First-principles data

[PBE] BaAu4As2 (space group R-3m): DOS within ~0.2 eV of E_F = 0.246 states/eV per atom
[PBE] Ti3CoPd2Ge3 (space group Amm2), +2% uniaxial strain along [001]: DOS within ~0.2 eV of E_F = 0.767 states/eV per atom, E_strained − E_unstrained = 2.340 meV atom⁻¹, σ_uniaxial (tensile > 0) = 2.589 GPa
[r2SCAN] TaWSe4, two-dimensional (2D) nanosheet: DOS within ~0.2 eV of E_F = 0.473 states/eV per atom
[LDA] Ti2NiCu (space group P2_1/m), +1.5% uniaxial strain along [001]: DOS within ~0.2 eV of E_F = 0.662 states/eV per atom, E_strained − E_unstrained = 1.635 meV atom⁻¹, σ_uniaxial (tensile > 0) = 2.616 GPa
[revPBE] LaYCu2Sb4 (space group P4mm), +2.4% biaxial strain in the (110) plane: DOS within ~0.2 eV of E_F = 0.303 states/eV per atom
[PBE] HfNb2N3 (space group P-3m1): DOS within ~0.2 eV of E_F = 0.425 states/eV per atom
[AM05] Ca6BiSiN2 (space group Fm-3m): DOS within ~0.2 eV of E_F = 0.522 states/eV per atom
[r2SCAN] PtAl3 (space group P4/mmm): DOS within ~0.2 eV of E_F = 0.308 states/eV per atom, Fermi-surface average of v_F = 8.796 10⁵ m/s
[LDA] ScB3N4 (space group Pmm2): DOS within ~0.2 eV of E_F = 0.174 states/eV per atom
[PBEsol] IrAl3 (space group R-3m), -2.4% uniaxial strain along [1-100], other dimensions held: DOS within ~0.2 eV of E_F = 0.378 states/eV per atom, E_strained − E_unstrained = 6.290 meV atom⁻¹, σ_uniaxial (tensile > 0) = -5.764 GPa
[PBE] bcc Fe (space group Im-3m): DOS within ~0.2 eV of E_F = 0.959 states/eV per atom, Fermi-surface average of v_F = 3.956 10⁵ m/s, DOS spin polarization near E_F = 47.80 %, G_VRH = 86.46 GPa, E_VRH = 225.7 GPa, elastic stiffness c11 = 278.6 GPa [expt.: shear modulus = 81 GPa (industrial pure iron), Young's modulus = 210 GPa (welded), C11 = 237 GPa (α, single crystal)]
[WC] Mo2SbS2 (space group P2_1/m), -3% biaxial strain in the (001) plane, other dimensions held: DOS within ~0.2 eV of E_F = 0.311 states/eV per atom
[PBEsol] Ti2CN (space group R-3m), -1.6% uniaxial strain along [0001]: DOS within ~0.2 eV of E_F = 0.328 states/eV per atom, E_strained − E_unstrained = 3.572 meV atom⁻¹, σ_uniaxial (tensile > 0) = -7.310 GPa
[PBEsol] In2NAs (space group R3m), +2% uniaxial strain along [0001]: DOS within ~0.2 eV of E_F = 0.168 states/eV per atom, E_strained − E_unstrained = 3.140 meV atom⁻¹, σ_uniaxial (tensile > 0) = 2.375 GPa
[PBEsol] TaVCo4 (space group F-43m), -3.6% uniaxial strain along [001], other dimensions held: DOS within ~0.2 eV of E_F = 1.689 states/eV per atom, maximum site-projected spin moment = 0.000 Bohr magnetons, σ_uniaxial (tensile > 0) = -16.56 GPa
[optB88-vdW] body-centered cubic gold (remark: doubtful): DOS within ~0.2 eV of E_F = 0.278 states/eV per atom
[r2SCAN] TiMoAl4 (space group Amm2): DOS within ~0.2 eV of E_F = 0.564 states/eV per atom
[PBE+D3(BJ)] WPBr (space group P-6m2): DOS within ~0.2 eV of E_F = 0.835 states/eV per atom
[PBE+SOC] bcc antimony: DOS within ~0.2 eV of E_F = 0.636 states/eV per atom
[r2SCAN] TiNbCN (space group R3m): DOS within ~0.2 eV of E_F = 0.343 states/eV per atom
[r2SCAN] VNbO4 (space group Cmmm), at 16 GPa: DOS within ~0.2 eV of E_F = 0.397 states/eV per atom, DOS spin polarization near E_F = 80.05 %, maximum site-projected spin moment = 1.514 Bohr magnetons
[LDA] NaZn2 (space group P6/mmm): DOS within ~0.2 eV of E_F = 0.343 states/eV per atom
[r2SCAN] rock-salt scandium monosulfide (space group Fm-3m), +1% biaxial strain in the (001) plane: DOS within ~0.2 eV of E_F = 0.532 states/eV per atom, Fermi-surface average of v_F = 7.262 10⁵ m/s, E_strained − E_unstrained = 2.692 meV atom⁻¹, ⟨σ_∥⟩ (tension positive) = 2.550 GPa
[vdW-DF-cx] CuCo3PtNi3 (space group P-4m2): DOS within ~0.2 eV of E_F = 1.182 states/eV per atom, DOS spin polarization near E_F = -67.51 %, maximum site-projected spin moment = 1.731 Bohr magnetons
[PBEsol] HfTiS4 (space group I-4m2), at 5 GPa (remark: doubtful): DOS within ~0.2 eV of E_F = 0.150 states/eV per atom
[LDA] Ba4MgCdSn2 (space group R-3m): DOS within ~0.2 eV of E_F = 0.250 states/eV per atom
[vdW-DF2] VPtTe4 (space group C2/m): DOS within ~0.2 eV of E_F = 0.543 states/eV per atom, DOS spin polarization near E_F = 47.69 %, maximum site-projected spin moment = 1.660 Bohr magnetons
[SCAN] Cs2AuBiI6 (space group P4/mmm) (remark: doubtful): DOS within ~0.2 eV of E_F = 0.131 states/eV per atom
[optB88-vdW] AsB3 (space group Cm): DOS within ~0.2 eV of E_F = 0.281 states/eV per atom, Fermi-surface average of v_F = 5.288 10⁵ m/s
[LAK] NbMo2 (space group Fmmm), on the lattice of WMo2: DOS within ~0.2 eV of E_F = 0.469 states/eV per atom, Fermi-surface average of v_F = 8.697 10⁵ m/s
[PBE] FeCoNi2B4 (space group Pm): DOS within ~0.2 eV of E_F = 0.443 states/eV per atom
[LDA] HfMoN2 (space group P-6m2): DOS within ~0.2 eV of E_F = 0.284 states/eV per atom, Fermi-surface average of v_F = 2.395 10⁵ m/s